{"formula": "trigonal Al3 Pd2", "sg": "P3̄m1", "case": "freestanding (101̄0) thin film (t = 1.9 nm), 16 atomic layers, both faces Al-terminated, 300 K, current along [0001]", "xc": "RPBE on rescaled r2SCAN geometries", "remark": "not checked against measurements", "G_ball/W [G₀/nm]": 8.64, "specific ballistic conductance Gb/A [×10¹⁵ S/m²]": 0.347, "ballistic conductance per unit area relative to bulk": 0.762, "fraction of bulk conductivity at the same constant scattering time": 0.694}
{"formula": "cubic Al1 Pt1", "sg": "P2₁3", "case": "freestanding (100) thin film (t = 0.73 nm), 6 atomic layers, both faces Al/Pt-terminated and cut 0.92 Å above the next Al/Pt layer, with 4.2 Cl atoms/nm² adsorbed in an ordered layer on the top face, 300 K, current along the less conductive in-plane <100> axis", "xc": "PBEsol on rescaled r2SCAN geometries", "remark": "not checked against measurements", "G_ball/W [G₀/nm]": 3.46, "specific ballistic conductance Gb/A [×10¹⁵ S/m²]": 0.368, "ballistic conductance per unit area relative to bulk": 1.76, "fraction of bulk conductivity at the same constant scattering time": 1.69, "ballistic conductance normalised by that of the bare film for the same transport direction": 0.752}
{"formula": "hexagonal tungsten monocarbide", "sg": "P6̄m2", "case": "freestanding (0001) thin film (t = 1.28 nm), 9 atomic layers, both faces W-terminated, with 6.8 O atoms/nm² adsorbed in an ordered layer on the top face, 300 K, current along [1-100]", "xc": "PBEsol + non-self-consistent spin-orbit coupling on rescaled r2SCAN geometries", "remark": "not checked against measurements", "G_ball/W [G₀/nm]": 6.06, "specific ballistic conductance Gb/A [×10¹⁵ S/m²]": 0.369, "ballistic conductance per unit area relative to bulk": 1.24, "fraction of bulk conductivity at the same constant scattering time": 1.24, "ballistic conductance normalised by that of the bare film for the same transport direction": 0.860}
{"formula": "Co", "sg": "P63/mmc", "case": "free-standing 1.7 nm thick (10-10) film, 16 atomic layers, both faces Co-terminated and cut 0.71 Å above the next layer, 300 K, current along [0001]", "xc": "RPBE on rescaled PBEsol geometries", "remark": "not checked against measurements", "width-normalised ballistic conductance for a chemical potential shift of -0.2 eV [G₀/nm]": 22.2, "width-normalised ballistic conductance for a chemical potential shift of -0.1 eV [G₀/nm]": 22.0, "width-normalised ballistic conductance for a chemical potential shift of +0.1 eV [G₀/nm]": 24.0, "width-normalised ballistic conductance for a chemical potential shift of +0.2 eV [G₀/nm]": 24.4}
{"formula": "cubic tantalum mononitride", "sg": "Fm3̄m", "case": "freestanding (111) thin film (t = 1.91 nm), 15 atomic layers, both faces Ta-terminated, 300 K, current along [10-1]", "xc": "r²SCAN", "remark": "not checked against measurements", "G_ball/W [G₀/nm]": 23.5, "specific ballistic conductance Gb/A [×10¹⁵ S/m²]": 0.957, "ballistic conductance per unit area relative to bulk": 0.581, "fraction of bulk conductivity at the same constant scattering time": 0.395}
{"formula": "orthorhombic platinum monosilicide", "sg": "Pnma", "case": "freestanding (100) thin film (t = 1.68 nm), 24 atomic layers, both faces Si-terminated and cut 0.96 Å above the next Pt layer, 300 K, current along [001]", "xc": "r²SCAN", "remark": "not checked against measurements", "G_ball/W [G₀/nm]": 7.98, "specific ballistic conductance Gb/A [×10¹⁵ S/m²]": 0.367, "ballistic conductance per unit area relative to bulk": 0.939, "fraction of bulk conductivity at the same constant scattering time": 0.700}
{"formula": "cubic wolfram", "sg": "Im3̄m", "case": "freestanding (110) thin film (t = 1.12 nm), 5 atomic layers, with 7 N atoms/nm² adsorbed in an ordered layer on the top face, 300 K, current along [1-1-1]", "xc": "r²SCAN", "remark": "not checked against measurements", "G_ball/W [G₀/nm]": 11.7, "specific ballistic conductance Gb/A [×10¹⁵ S/m²]": 0.811, "ballistic conductance per unit area relative to bulk": 0.973, "fraction of bulk conductivity at the same constant scattering time": 0.656, "ballistic conductance normalised by that of the bare film for the same transport direction": 0.715}
{"formula": "orthorhombic titanium disilicide", "sg": "Cmcm", "case": "freestanding (001) thin film (t = 0.71 nm), 4 atomic layers, 300 K, current along [100]", "xc": "r²SCAN", "remark": "not checked against measurements", "width-normalised ballistic conductance for a chemical potential shift of -0.2 eV [G₀/nm]": 4.55, "width-normalised ballistic conductance for a chemical potential shift of -0.1 eV [G₀/nm]": 4.63, "width-normalised ballistic conductance for a chemical potential shift of +0.1 eV [G₀/nm]": 4.20, "width-normalised ballistic conductance for a chemical potential shift of +0.2 eV [G₀/nm]": 3.50}